Crystal & Space group & Method & Result \\
\hline
cesium silver iodide Cs$_5$AgI$_4$ & #139 & r2SCAN + spin-orbit coupling & valence spin splitting 0.00 meV; valence spin splitting coefficient α 0.00 eV Å; conduction spin splitting 0.00 meV; conduction spin splitting coefficient α 0.00 eV Å \\
sodium magnesium tin bromide Na$_2$MgSnBr$_6$ & #146 & r2SCAN + spin-orbit coupling & r2SCAN gap with the coupling 3.39 eV \\
monoclinic CsRbCdBr4 & P2_1/m & r2SCAN+rVV10 & distance to the next valence band 0.00 eV \\
CeNpAsO & #4 & r2SCAN+rVV10 & formation energy -2.1 eV/atom \\
indium orthovanadate & #141 & r²SCAN & electrons per atom (filled shells, O 2p) 4.8; band centre from the valence band top (filled shells, O 2p) -2.07 eV \\
ZnNiPtO4 & Imma & r2SCAN+U & gap slope with pressure 3.1 meV/GPa; calculated gap slope with log volume -0.55 eV; calculated least direct gap slope with log volume -0.30 eV; log moment slope with log volume -0.02; hydrostatic bulk modulus 175 GPa \\
YCoSn3 & I4mm & r²SCAN & nearest neighbours (Co–Sn) 2.40 Å; nearest neighbours (Y–Sn) 3.30 Å \\
Mn$_6$O$_5$F$_7$ & #5 & r2SCAN+U & elastic constant (C46) 9.9 GPa \\
iron platinum arsenide Fe$_3$PtAs$_8$ & #10 & r²SCAN & bulk modulus 110 GPa \\
Mg$_2$AuGa$_8$ intermetallic & #123 & r²SCAN & calculated band gap with spin-orbit coupling 0.00 eV \\
LaRu2P & Cmcm & r²SCAN & log moment slope with log volume 6.32; hydrostatic bulk modulus 149 GPa \\
Ca$_2$Mg$_3$Pt$_2$ intermetallic & #12 & r²SCAN & field gradient Vzz (Ca) -2.49 ×10²¹ V/m²; field gradient's asymmetry (Ca) 0.53; quadrupole coupling size (Ca) 2.46 MHz; highest NQR line (Ca) 0.512 MHz \\
scandium vanadium oxide ScV$_2$O$_6$ & #8 & r2SCAN+U & elastic constant (C11) 235 GPa; elastic constant (C12) 93.8 GPa; elastic constant (C13) 93.6 GPa; elastic constant (C22) 281 GPa; elastic constant (C23) 97.3 GPa; elastic constant (C33) 195 GPa \\
Ni4RhPt & P4/mmm & r²SCAN & electrons per atom (filled shells, Ni 3d) 8.8; band centre from the Fermi level (filled shells, Ni 3d) -2.26 eV; electrons per atom (filled shells, Rh 4d) 8.3; band centre from the Fermi level (filled shells, Rh 4d) -3.03 eV; electrons per atom (filled shells, Pt 5d) 9.0; band centre from the Fermi level (filled shells, Pt 5d) -3.91 eV \\
CrTeSe & P21/m & r2SCAN+rVV10 & field gradient Vzz (Cr) -0.40 ×10²¹ V/m²; field gradient's asymmetry (Cr) 0.23; quadrupole coupling size (Cr) 1.43 MHz; highest NQR line (Cr) 0.723 MHz; field gradient Vzz (Te) -12.7 ×10²¹ V/m²; field gradient's asymmetry (Te) 0.51 \\
strontium iron fluoride Sr$_2$FeF$_7$ & #14 & r2SCAN+U & elastic constant (C44) 43.1 GPa; elastic constant (C55) 43.6 GPa; elastic constant (C66) 41.2 GPa; elastic constant (C15) -3.5 GPa; elastic constant (C25) -0.6 GPa; elastic constant (C35) 2.3 GPa \\